Simulation summary

When LaMoN3(11-20) surface [R3c] (top layer a half layer of N, then a half layer of N and N) is calculated with DFT-r2SCAN, the mean in-plane tensile surface stress is 1.5 N/m.
We ran DFT-r2SCAN on Co2Ga2Ge(0001) surface [P-3m1] (top layer Ga, then Co) and found that its mean in-plane tensile surface stress is 2.7 N/m.